r2SCAN+rVV10 run on GaN(10-10) surface passivated with one fluorine atom on every top-layer gallium and one hydrogen atom on every top-layer nitrogen, etch step *GaF + *NH + HCl(g) → *GaF-Cl + *NH-H (HCl splitting its H-Cl bond over GaF and NH), 0.99 nm² surface cell finished: interatomic distance between the newly bonded Ga and Cl atoms in the product = 2.22 Å, interatomic distance between the newly bonded N and H atoms in the product = 1.03 Å